[r2SCAN+rVV10] α-AlF₃(112̄0), top Al atom (originally bonded to 5 F) carrying 2 CH3 (the surface has 2 F fewer), 1.39 nm² cell (remark: a state may be metastable): Bader partial charge on the aluminum atom = 2.47 e, summed ligand Bader charge = -1.49 e, outward atomic displacement of Al = 0.92 Å, length of the shortest bond between Al and a surface atom = 1.85 Å, remaining back-bond count of the Al atom to the surface = 2
[LAK on r2SCAN geometries] non-crystalline In-Ga oxide of metal composition In:Ga = 1:5, O atom (neighbours Ga at 1.81 Å (which has 3 O), Ga at 2.07 Å (5 O), In at 2.29 Å (6 O); 2.25 Å from the defect) at an O vacancy (charge +1; the missing O was bonded to 3 Ga; nearest metals Ga at 1.2 Å, Ga at 1.8 Å, Ga at 3.3 Å, Ga at 3.6 Å and Ga at 3.6 Å) (remark: not checked against measurements; a learned potential made the glass; this form is never the stable one in HSE06): isotropic hyperfine interaction constant of the ¹⁷O nucleus = -38.2 MHz, ¹⁷O hyperfine tensor eigenvalue closest to zero = -28.2 MHz, ¹⁷O hyperfine tensor eigenvalue of second-largest magnitude = -28.8 MHz, largest-magnitude principal component of the oxygen-17 hyperfine interaction = -57.6 MHz
[ωB97X-D3(BJ)] gaseous SF5Br⁺, doublet, cation of: bromopentafluorosulfur: maximum Hirshfeld atomic spin population for F = 0.01, integrated spin density on the Br atom (Hirshfeld partitioning) = 1.00
[ωB97M-V//ωB97X-D3(BJ)] gaseous Si(OH)4, name: tetrahydroxysilane: O 2p character of the orbital vacated on vertical ionization = 98 %, √⟨r²⟩ of the orbital emptied upon vertical ionization = 1.8 Å
[PBEsol + Boltzmann transport with a constant mean free path] Nb₅B₆ (space group #65), r2SCAN structure, axes a < c < b (remark: the same calculation in r2SCAN missed its lab check): normal Hall coefficient at 295 K (low field along a, negative for n-type conduction) = -4.82 ×10⁻¹⁰ m³/C, ordinary Hall coefficient R_0 at 295 K in a weak field parallel to b (negative for electron-like carriers) = -2.61 ×10⁻¹⁰ m³/C, low-field ordinary Hall coefficient R_H at 295 K for B ∥ c = -1.02 ×10⁻¹⁰ m³/C, directionally averaged low-field Hall coefficient R_0 at T = 295 K = -2.82 ×10⁻¹⁰ m³/C
[ωB97M-V//ωB97X-D3(BJ)] gaseous PtO(OH), name: hydroxooxoplatinum (remark: not checked against measurements; spin-contaminated): vertical ionization energy = 10.32 eV, vertical detachment energy (VDE) of the anion = 3.09 eV
[transition-state theory on r2SCAN+rVV10] bare C54-TiSi2(001), MoCl5 adsorbed on a full inhibitor layer of acetylacetone (enol) (bound by Hacac → C5H7O2* + H*; 2.6 per nm²), 1.57 nm² cell (remark: not checked against measurements; each molecule is taken to wait as the bound ion; the adsorbed precursor is ionized, so this holds only at about one per cell; the slab has a lower form; with estimated vibrations): Arrhenius activation energy E_a,des for desorption of the intact molecule, T = 400 °C = 2.21 eV, log₁₀ of the Arrhenius prefactor for desorption of the intact molecule, in s⁻¹, at 400 °C = 16.8, log10 of the rate constant for non-dissociative desorption in s⁻¹ at 250 °C = -4.5, log10 of the rate constant for non-dissociative desorption in s⁻¹ at 400 °C = 0.3, log10 of the rate constant for non-dissociative desorption in s⁻¹ at 550 °C = 3.3
[ωB97M-V//ωB97X-D3(BJ)] gas-phase ion-pair formation e⁻ + ZnMe(tBu) → ZnMe⁻ + tBu⁺ + e⁻ (remark: not checked against measurements): thermochemical reaction threshold ΔE(0 K) = 8.35 eV
[HSE06-D3(BJ)//r2SCAN+rVV10] fluorinated α-Al2O3(0001), with 15.3 F per nm², ligand transfer F* + Al(CH3)3 → CH3* + AlF(CH3)2, which hands CH3 to a top Al atom (originally bonded to 3 O and 3 F), 1.37 nm² cell (remark: not checked against measurements; a surface atom is also pulled from its site; the product has a lower form): ΔE_r from isolated reactants to desorbed products = 2.09 eV, desorption energy of the product molecule = 1.79 eV
[LDA] rutile modification of TiO₂, (001) film strained 50% of the way to the lattice of MoO2, space group I-4, the ideal rutile cell's axes a ≤ b (remark: the same calculation in PBEsol on the r2SCAN+rVV10 structure missed its lab check): aa component of the electronic dielectric tensor = 6.78, electronic dielectric constant ε_∞ along b = 6.78, cc component of the high-frequency dielectric tensor ε_∞ = 8.69
[PBEsol] GaAs, vacancy-aluminum pair (VGa–AlGa), in the lowest form on its migration path (remark: a rival form or path lies close; the same calculation in r2SCAN missed its lab check): algebraically smallest eigenvalue of P_ij, the elastic dipole tensor, in the -3 charge state with E_F at the valence-band edge (positive if the crystal expands) = -8.1 eV, intermediate principal double-force moment of the defect (elastic dipole, positive = expansive), charge -3, Fermi level at the top of the valence band = -7.9 eV, maximum eigenvalue of the elastic dipole tensor P_ij for q = -3 and E_F = E_VBM (positive = expansive) = -7.8 eV
[r2SCAN+rVV10] Pt(001)/P4mm-PbTiO₃(001)/Pt(001) junction in short circuit, 17 cation planes thick, ending in TiO2, fcc Pt strained to fit the film, abrupt single-domain model, with Sn in place of all the outermost cations at its top interface, polarized toward the top interface, planes counted from the interface that the polarization points away from (remark: not checked against measurements): mean net Bader charge on the cations of cation layer 7 = 2.27 e, mean net Bader charge on the cations of cation layer 8 = 1.42 e, mean net Bader charge on the cations of cation layer 9 = 2.27 e, mean net Bader charge on the cations of cation layer 10 = 1.42 e, mean net Bader charge on the cations of cation layer 11 = 2.27 e, mean net Bader charge on the cations of cation layer 12 = 1.42 e